{"formula": "NiCl2(10-14) slab", "case": "top Ni atom (originally bonded to 5 Cl) carrying 2 CH3COO (the surface has 2 Cl fewer), periodic surface cell, 1.44 nm² in area", "xc": "r²SCAN+rVV10", "Bader charge of the Ni atom [e]": 1.22, "total Bader charge of the ligands [e]": -1.27, "outward displacement of the Ni atom [Å]": 0.04, "length of the Ni atom's shortest bond to the surface [Å]": 2.33, "number of the Ni atom's remaining bonds to the surface": 3}
{"formula": "Ni-for-Pt substitution with an adjacent Se vacancy in isolated monolayer 1T-PtSe2", "xc": "HSE", "remark": "such sites, shapes and spins missed their lab check", "Bader charge of the Ni atom (charge -1) [e]": 0.60, "distance from the Ni atom to its nearest neighbour, Se (charge -2) [Å]": 2.48, "Bader charge of the Ni atom (charge -2) [e]": 0.73}